crystal  system  theory  remark  ionization energy [eV]
Cd1 P2 S6 Sn1  two-dimensional crystal  optB88-vdW  -  6.09
S2 W1  two-dimensional crystal, uniaxial Δa/a_0 = +4.5% at fixed transverse dimensions, with a the shortest lattice vector  rSCAN  -  5.82
Br2 Cd1  two-dimensional crystal  PBE+D3(BJ)  -  7.21
Br1 N1 Zn2  two-dimensional crystal, under an in-plane biaxial strain of +1%  PBEsol+SOC  -  4.45
Pt1 S2 Se2 Sn1  two-dimensional crystal, under an in-plane biaxial strain of +3%  PBEsol  -  5.66
MoTe4Br  sheet, +2% uniaxial strain in its plane, at right angles to a shortest lattice vector, other dimensions held  HSE06@PBE  -  5.25
GeBi2Se2Te2  sheet  PBE  doubtful  5.21
Hf1 S2  two-dimensional crystal  HSE06@PBE  -  6.96
Hf1 S1 Se1  two-dimensional crystal, under an in-plane biaxial strain of +1.6%  HSE06@PBE  -  6.46
Ga6 S1 Se2 Te3  two-dimensional crystal, uniaxial Δa/a_0 = +1.5%, with a the shortest lattice vector  r2SCAN  doubtful  5.74
As2Te3  sheet, +4.8% biaxial strain in its plane  WC  -  4.92
O8 Te2 Zr1  two-dimensional crystal, in the ZrMo2O8 lattice  r2SCAN  -  9.41
SnPtSe4  sheet, +1.5% biaxial strain in its plane  PBEsol  -  5.56
Cl2 In1 S2 Y1  two-dimensional crystal  RPBE  doubtful  7.07
Se1 Tl2  two-dimensional crystal  LDA  -  4.54
Ge1 Sc2 Se4  two-dimensional crystal  r2SCAN  doubtful  5.23
Au2 Mg1 S4 Si1  two-dimensional crystal  r2SCAN  -  5.63
In2 Se1 Te1  two-dimensional crystal, under an in-plane biaxial strain of +0.75%  PBEsol  doubtful  5.41
NbOBrI  sheet, +3% biaxial strain in its plane  SCAN  -  5.55
Sn2S3Se  sheet  HSE06@PBE  doubtful  6.72
Se2 Sn1  two-dimensional crystal  LDA  -  6.12
PtSe2  sheet  HSE06  -  6.22
Ge1 Se1  two-dimensional crystal, under an in-plane biaxial strain of +0.5%  HSE06  doubtful  6.05
WMoS2Se2  sheet  PBE  -  5.48
Sn2PtSSe5  sheet, +4.5% biaxial strain in its plane  PBEsol  doubtful  6.06
Bi3SbTe6  sheet, +0.5% biaxial strain in its plane  PBEsol  -  5.28
Bi1 Sb1 Te3  two-dimensional crystal, under an in-plane biaxial strain of +2%  HSE06@PBE  doubtful  5.45
W2SSe3  sheet  PBEsol  doubtful  5.12
Cl6 Ni1 Ru1  two-dimensional crystal, under an in-plane biaxial strain of +1%  RPBE  -  6.21
Sn1 Te1  two-dimensional crystal  HSE06  -  4.08
Bi1 Ga1 Te3  two-dimensional crystal  r2SCAN+D3(BJ)  doubtful  5.12
F1 Ge1 H6 P1  two-dimensional crystal  PBEsol  doubtful  7.19